Cs2PbCl2Br2 (100) surface [I4/mmm, tetragonal], thickness t = 5.6 Å by HSE => calculated Eg^dir 4.330 eV
Ba2GeO4 [I4/mmm], (001) surface, 12.9 Å film by MS-PBEl => calculated Eg^dir 2.376 eV
K5HBr4 (110) surface [I4/mmm, tetragonal], thickness t = 13.0 Å by HSE => calculated Eg^dir 4.082 eV
Na5BrI4 [I4/mmm], (100) surface, 9.0 Å film by r²SCAN => calculated Eg^dir 3.890 eV
Au2ZnAt4 (101) surface [I-42m, tetragonal], thickness t = 11.4 Å by r²SCAN => calculated Eg^dir 1.353 eV
In2Al3P4Sb (010) surface [Cm, monoclinic], thickness t = 8.2 Å by r²SCAN => calculated Eg^dir 1.681 eV
CaCdPH [P63mc, hexagonal] by HISS => calculated Eg^dir 2.724 eV, harmonic average of the effective mass of holes over crystal directions 0.696 m_0
TaIrGe [F-43m, cubic] by HSE12s => calculated Eg^dir 2.491 eV
K2W2O7 [P21/c, monoclinic] by HSE => calculated Eg^dir 4.419 eV
BaO3 (010) surface [Aea2, orthorhombic], thickness t = 14.3 Å by optB88-vdW => calculated Eg^dir 2.168 eV
HgVO3 [P-1, triclinic] by DFT-LDA => calculated Eg^dir 2.198 eV
Cd3Se2Te [Cc], (010) surface, 3.8 Å film by HSE => calculated Eg^dir 2.538 eV
CaTlI3 [P21/m], sheet, 1 layer by HISS+SOC => calculated Eg^dir 3.846 eV
NaAlH4 (101) surface [I41/a, tetragonal], thickness t = 13.5 Å by HSE => calculated Eg^dir 5.595 eV
AlP3 (0001) surface [R-3m, rhombohedral], thickness t = 9.1 Å by HSE => calculated Eg^dir 1.137 eV
HfAsP (100) surface [P4/nmm, tetragonal], thickness t = 3.6 Å by HSE => calculated Eg^dir 0.950 eV